Computed values

Formula	Case	Theory	Result
gaseous VCl3(SMe)	name: trichloro(methanethiolato)vanadium	ωB97M-V//ωB97X-D3(BJ)	V 3d contribution to the orbital from which the electron is removed in vertical ionisation 74 %; Cl 3p contribution to the orbital from which the electron is removed in vertical ionisation 20 %; RMS radius of the orbital vacated by vertical ionization 1.4 angstrom
gaseous V(vinyl)Cl3	name: trichloro(vinyl)vanadium	ωB97M-V//ωB97X-D3(BJ)	V 3d contribution to the orbital from which the electron is removed in vertical ionisation 77 %; Cl 3p contribution to the orbital from which the electron is removed in vertical ionisation 19 %; RMS radius of the orbital vacated by vertical ionization 1.3 angstrom
gaseous VO(OMe)2	name: dimethoxooxovanadium	ωB97M-V//ωB97X-D3(BJ)	V 3d contribution to the orbital from which the electron is removed in vertical ionisation 73 %; V 4s contribution to the orbital from which the electron is removed in vertical ionisation 13 %; O 2p contribution to the orbital from which the electron is removed in vertical ionisation 11 %; RMS radius of the orbital vacated by vertical ionization 1.2 angstrom